r2SCAN meta-GGA gives Ga2GeTe [I-42d] a Debye sound velocity of 2.76 km s⁻¹, a maximum sound velocity over all directions of 4.53 km s⁻¹, a minimum sound velocity over all directions of 2.09 km s⁻¹, an acoustic impedance Z (polycrystal) of 22.8 MRayl and an amorphous limit of the lattice thermal conductivity at 300 K from the Cahill model of 0.55 W m-1 K-1.
r2SCAN+rVV10 gives the (023) Pd5Ge surface [C2/m] a surface energy per unit area of 1.7 J/m^2.
Boltzmann equation in r2SCAN+U predicts that Ti2VO4 [C2/m] (temperature: 300) has a mean fractional linewidth ⟨Γ/ω⟩ at T = 300 K from the r2SCAN+U phonon Boltzmann equation of 0.90 % and an off-diagonal share of the phonon thermal conductivity at 300 K in an r2SCAN+U BTE calculation of 1.00 %.
r2SCAN meta-GGA gives Sr4Ag3Zn [Pmm2] a bulk modulus B_0 of 29 GPa.
PBEsol, with HSE06's band energies predicts that GaGeO3 [P-31m] has a relative contribution of acoustic phonons to the resistivity for conduction electrons, to the nearest 5 per cent of 5 %, an electron momentum relaxation time of 41 fs, an electron mobility along the highest-mobility axis (full matrix elements) of 240 cm2/V·s, a magnitude of the Seebeck coefficient at an electron concentration of 10¹⁸ cm⁻³ in that model of 290 μV/K, an electron density-of-states effective mass (HSE06) of 0.30 m0 and a μ_e ⊥ c (tetragonal, trigonal or hexagonal) of 240 cm2/V·s.
HSE06 hybrid DFT predicts that orthorhombic ZnGeN2 has a lattice thermal conductivity (LTC) along the highest-LTC direction, HSE06-BTE, 300 K of 68.14 W m-1 K-1 and an increase in lattice thermal conductivity on isotopic purification at 300 K (HSE06) of 7.7 %.
r2SCAN+rVV10 predicts that the (31-1) Nb2CuSi2 surface [C2/m] has a workfunction of 4.5 eV.
isotropic Eliashberg theory in PBEsol predicts that Y2RhSi [Amm2] has a superconducting T_c within the isotropic approximation to Eliashberg theory of 0.9 K.
r2SCAN meta-GGA gives Zn3Al2 [R-3m] a shear modulus of 36 GPa and a Young's modulus (Y) of 94 GPa.
r2SCAN+rVV10 predicts that LaPdO3 [Pnma] has a magnetic moment of 0.0 μB/atom.
Boltzmann equation in r2SCAN gives Zn2SnO4 [P4122] (temperature: 300) a Tr(κ_L)/3 at 300 K from DFT (r2SCAN) and the Boltzmann transport equation of 9.40 W m-1 K-1, a κ_lat along the lowest-conductivity axis (T = 300 K, r²SCAN) of 9.30 W m-1 K-1, a κ_ph anisotropy (most conductive over least conductive direction) at T = 300 K in r2SCAN of 1.03, a mean phonon Γ/ω (r2SCAN, 300 K) of 2.2 % and an off-diagonal share of the lattice thermal conductivity at 300 K from r2SCAN Boltzmann transport of 5.32 %.
r2SCAN's bands fitted to HSE06's (with spin-orbit coupling) predicts that beta-GaSe (temperature: 300, bands: hse06, carriers: holes, doping: 19) has a band-gap energy of the bands employed, from HSE06 with spin-orbit coupling (SOC) of 1.86 eV.